Simulation summary

| Crystal | Symmetry | Theory | net magnetization [μB/atom] |
|---|---|---|---|
| Cl$_9$K$_3$Mg$_2$Pu | P$\bar{3}$m1 | r2SCAN+U | 0.40 |
| Br$_2$Cl$_2$CuK$_2$ | Fmmm | r2SCAN+rVV10 | 0.00 |
| AgRe2O2F6 | C2/m | r2SCAN | 0.00 |
| NaNi(SO$_4$)F·2H$_2$O | P2$_1$/m | r2SCAN+U | 0.00 |
| Na$_2$Ni$_2$S$_4$Zr | P$\bar{1}$ | r2SCAN | 0.00 |
| Cu3Zn(OH)6Cl2 | P-3m1 | r2SCAN+rVV10 | 0.17 |
| AgFePt$_2$ | P4/mmm | r2SCAN | 0.00 |
| iron(III) arsenate | Imma | r2SCAN+U | 0.00 |